DFT results

Calculations on melilite-type Sr<sub>2</sub>ZnGe<sub>2</sub>OS<sub>6</sub> with r²SCAN yield an ε<sub>∞</sub> of 4.49, a vibrational part of the static dielectric constant of 3.99, a refraction index of 2.12, a birefringence Δn of 0.068, a normal-incidence reflectivity from ε<sub>∞</sub> of 0.129 and an α<sub>el</sub> of 35.5 Å³ per formula unit. Calculations on H3 Na1 Ni1 (space group Pm-3m) with HSE06 yield an ε<sub>∞</sub> of 6.86, a refraction index of 2.62, a birefringence Δn of 0.000, a normal-incidence reflectivity from ε<sub>∞</sub> of 0.200 and an α<sub>el</sub> of 6.16 Å³ per formula unit. With r2SCAN and HSE06, we obtain for Fe1 In1 La3 S7 (space group P6<sub>3</sub>) an ε<sub>∞</sub> of 6.29, a vibrational part of the static dielectric constant of 11.3, a refraction index of 2.51, a birefringence Δn of 0.028, a normal-incidence reflectivity from ε<sub>∞</sub> of 0.185 and an α<sub>el</sub> of 43.3 Å³ per formula unit. With r²SCAN, we obtain for half-Heusler ScNiSb (space group F-43m) an ε<sub>∞</sub> of 16.6, a vibrational part of the static dielectric constant of 4.09, a refraction index of 4.07, a birefringence Δn of 0.000, a normal-incidence reflectivity from ε<sub>∞</sub> of 0.367 and an α<sub>el</sub> of 11.2 Å³ per formula unit. Calculations on Cs3As2Cl9 (space group P-3m1) with HSE06 yield an ε<sub>∞</sub> of 3.58, a refraction index of 1.89, a birefringence Δn of 0.015, a normal-incidence reflectivity from ε<sub>∞</sub> of 0.095 and an α<sub>el</sub> of 45.6 Å³ per formula unit. With r2SCAN and r2SCAN+rVV10, we obtain for K1 Sb1 Se2 (space group P-1) an ε<sub>∞</sub> of 6.62, a vibrational part of the static dielectric constant of 19.1, a refraction index of 2.57, a birefringence Δn of 0.680, a normal-incidence reflectivity from ε<sub>∞</sub> of 0.194 and an α<sub>el</sub> of 18.8 Å³ per formula unit. Calculations on DyFeO3 (space group Pnma) with HSE06 yield an ε<sub>∞</sub> of 4.98, a refraction index of 2.23, a birefringence Δn of 0.052, a normal-incidence reflectivity from ε<sub>∞</sub> of 0.145 and an α<sub>el</sub> of 7.66 Å³ per formula unit. In experiments on it, the size of the birefringence is 0.034 (orthorhombic perovskite, at 633 nm). With HSE06, we obtain for NiNb<sub>2</sub>O<sub>6</sub> (nickel niobate) (space group P321) an ε<sub>∞</sub> of 5.40, a refraction index of 2.32, a birefringence Δn of 0.155, a normal-incidence reflectivity from ε<sub>∞</sub> of 0.159 and an α<sub>el</sub> of 14.1 Å³ per formula unit. Calculations on Se1 Te2 (space group R3m) with r2SCAN and r2SCAN+rVV10 yield an ε<sub>∞</sub> of 22.4, a vibrational part of the static dielectric constant of 66.9, a refraction index of 4.73, a birefringence Δn of 1.589, a normal-incidence reflectivity from ε<sub>∞</sub> of 0.424 and an α<sub>el</sub> of 19.4 Å³ per formula unit. With r2SCAN+U and HSE06, we obtain for B7 Fe3 O14 (space group Cc) an ε<sub>∞</sub> of 3.14, a vibrational part of the static dielectric constant of 4.05, a refraction index of 1.77, a birefringence Δn of 0.116, a normal-incidence reflectivity from ε<sub>∞</sub> of 0.077 and an α<sub>el</sub> of 21.8 Å³ per formula unit. Calculations on tetragonal cesium perrhenate (space group I4<sub>1</sub>/amd) with HSE06 yield an ε<sub>∞</sub> of 2.48, a refraction index of 1.58, a birefringence Δn of 0.006, a normal-incidence reflectivity from ε<sub>∞</sub> of 0.050 and an α<sub>el</sub> of 10.2 Å³ per formula unit. With HSE06, we obtain for C<sub>12</sub>H<sub>8</sub>CoN<sub>10</sub> (space group C2/m) an ε<sub>∞</sub> of 2.83, a refraction index of 1.68, a birefringence Δn of 0.095, a normal-incidence reflectivity from ε<sub>∞</sub> of 0.065 and an α<sub>el</sub> of 31.9 Å³ per formula unit. Calculations on C<sub>9</sub>H<sub>17</sub>NO<sub>6</sub> (space group P2<sub>1</sub>) with r2SCAN and r2SCAN+rVV10 yield an ε<sub>∞</sub> of 2.50, a vibrational part of the static dielectric constant of 1.72, a refraction index of 1.58, a birefringence Δn of 0.083, a normal-incidence reflectivity from ε<sub>∞</sub> of 0.050 and an α<sub>el</sub> of 20.1 Å³ per formula unit. With HSE06, we obtain for O10 P2 Sn5 (space group P-1) an ε<sub>∞</sub> of 3.78, a refraction index of 1.94, a birefringence Δn of 0.076, a normal-incidence reflectivity from ε<sub>∞</sub> of 0.103 and an α<sub>el</sub> of 34.2 Å³ per formula unit. Calculations on monazite-type strontium selenate with r²SCAN yield an ε<sub>∞</sub> of 2.85, a vibrational part of the static dielectric constant of 5.36, a refraction index of 1.69, a birefringence Δn of 0.046, a normal-incidence reflectivity from ε<sub>∞</sub> of 0.066 and an α<sub>el</sub> of 7.96 Å³ per formula unit. With HSE06, we obtain for Cs2 Mn1 S2 (space group Ibam) an ε<sub>∞</sub> of 3.78, a refraction index of 1.94, a birefringence Δn of 0.150, a normal-incidence reflectivity from ε<sub>∞</sub> of 0.103 and an α<sub>el</sub> of 18.3 Å³ per formula unit. Calculations on Bi1 Ca1 Cu1 S3 (space group P2<sub>1</sub>/m) with HSE06 yield an ε<sub>∞</sub> of 7.48, a refraction index of 2.73, a birefringence Δn of 0.373, a normal-incidence reflectivity from ε<sub>∞</sub> of 0.216 and an α<sub>el</sub> of 21.8 Å³ per formula unit. Calculations on LiI (space group P63mc) with HSE06 yield an ε<sub>∞</sub> of 3.06, a refraction index of 1.75, a birefringence Δn of 0.009, a normal-incidence reflectivity from ε<sub>∞</sub> of 0.074 and an α<sub>el</sub> of 6.24 Å³ per formula unit. Measurements on LiI (Fm-3m) find an electronic permittivity of 3.8 and a refractive index of 1.955 (at 589 nm, 298 K). With r2SCAN+U and HSE06, we obtain for Rb2NaMoF6 (space group Fm-3m) an ε<sub>∞</sub> of 2.15, a vibrational part of the static dielectric constant of 4.16, a refraction index of 1.47, a birefringence Δn of 0.000, a normal-incidence reflectivity from ε<sub>∞</sub> of 0.036 and an α<sub>el</sub> of 10.6 Å³ per formula unit. Calculations on AgCd2GaO4 (space group I-42m) with HSE06 yield an ε<sub>∞</sub> of 4.33, a refraction index of 2.08, a birefringence Δn of 0.036, a normal-incidence reflectivity from ε<sub>∞</sub> of 0.123 and an α<sub>el</sub> of 14.9 Å³ per formula unit. Calculations on Ca2 O8 Sr1 V2 (space group R-3) with HSE06 yield an ε<sub>∞</sub> of 3.52, a refraction index of 1.88, a birefringence Δn of 0.002, a normal-incidence reflectivity from ε<sub>∞</sub> of 0.093 and an α<sub>el</sub> of 18.5 Å³ per formula unit. With r²SCAN, we obtain for F6 O4 Sn1 Zr3 (space group Fm-3m) (remark: has imaginary modes) an ε<sub>∞</sub> of 4.22, a refraction index of 2.05, a birefringence Δn of 0.000, a normal-incidence reflectivity from ε<sub>∞</sub> of 0.119, an α<sub>el</sub> of 20.1 Å³ per formula unit and a max. polar LO freq. of 638 cm⁻¹. Calculations on Ba1 Cu2 O8 V2 (space group I-42d) with HSE06 yield an ε<sub>∞</sub> of 4.17, a refraction index of 2.04, a birefringence Δn of 0.012, a normal-incidence reflectivity from ε<sub>∞</sub> of 0.117 and an α<sub>el</sub> of 20.4 Å³ per formula unit. With r2SCAN and r2SCAN+rVV10, we obtain for monoclinic sodium yttrium chloride an ε<sub>∞</sub> of 2.69, a refraction index of 1.64, a birefringence Δn of 0.010, a normal-incidence reflectivity from ε<sub>∞</sub> of 0.059, an α<sub>el</sub> of 20.9 Å³ per formula unit and a max. polar LO freq. of 318 cm⁻¹. Calculations on In3 S6 Y1 (space group P2<sub>1</sub>/m) with r²SCAN yield an ε<sub>∞</sub> of 7.58, a vibrational part of the static dielectric constant of 12.5, a refraction index of 2.75, a birefringence Δn of 0.124, a normal-incidence reflectivity from ε<sub>∞</sub> of 0.218 and an α<sub>el</sub> of 35.7 Å³ per formula unit. With r²SCAN, we obtain for phenakite (beryllium silicate) an ε<sub>∞</sub> of 2.74, a vibrational part of the static dielectric constant of 3.19, a refraction index of 1.66, a birefringence Δn of 0.014, a normal-incidence reflectivity from ε<sub>∞</sub> of 0.061 and an α<sub>el</sub> of 5.40 Å³ per formula unit. Experiment gives it a refractive index of 1.65 (phenacite, at 589 nm, birefringent) and a size of the birefringence of 0.016 (phenakite, single crystal, at 589 nm). Calculations on Fe1 In2 Se3 Te1 (space group P1) with r2SCAN+rVV10 and PBEsol+U yield an ε<sub>∞</sub> of 8.84, a vibrational part of the static dielectric constant of 2.97, a refraction index of 2.97, a birefringence Δn of 0.117, a normal-incidence reflectivity from ε<sub>∞</sub> of 0.247 and an α<sub>el</sub> of 34.6 Å³ per formula unit. With HSE06, we obtain for Mn1 O6 Sb1 V1 (space group Pbcn) an ε<sub>∞</sub> of 4.99, a refraction index of 2.23, a birefringence Δn of 0.166, a normal-incidence reflectivity from ε<sub>∞</sub> of 0.146 and an α<sub>el</sub> of 13.5 Å³ per formula unit. Calculations on KBaPO<sub>4</sub> (potassium barium phosphate) (space group Pnma) with HSE06 yield an ε<sub>∞</sub> of 2.68, a refraction index of 1.64, a birefringence Δn of 0.007, a normal-incidence reflectivity from ε<sub>∞</sub> of 0.058 and an α<sub>el</sub> of 9.35 Å³ per formula unit. Calculations on LaP<sub>3</sub>O<sub>9</sub>·3H<sub>2</sub>O (space group P-6) with HSE06 yield an ε<sub>∞</sub> of 2.46, a refraction index of 1.57, a birefringence Δn of 0.051, a normal-incidence reflectivity from ε<sub>∞</sub> of 0.049 and an α<sub>el</sub> of 18.8 Å³ per formula unit. With r2SCAN and r2SCAN+rVV10, we obtain for Mo2 Se6 W1 (space group P3m1) an ε<sub>∞</sub> of 11.9, a vibrational part of the static dielectric constant of 0.23, a refraction index of 3.44, a birefringence Δn of 1.478, a normal-incidence reflectivity from ε<sub>∞</sub> of 0.303 and an α<sub>el</sub> of 35.8 Å³ per formula unit. Calculations on SrLaAlO<sub>4</sub> (strontium lanthanum aluminate) (space group I4mm) with r²SCAN yield an ε<sub>∞</sub> of 4.01, a vibrational part of the static dielectric constant of 15.7, a refraction index of 2.00, a birefringence Δn of 0.017, a normal-incidence reflectivity from ε<sub>∞</sub> of 0.111 and an α<sub>el</sub> of 10.6 Å³ per formula unit. Experiment gives SrLaAlO4 (I4/mmm) a refractive index of 1.9663 (at 589 nm, middle principal value). Experiment gives SrLaAlO4 (tetragonal, I4/mmm) an electronic permittivity of 4.2 (along a, infrared reflectance).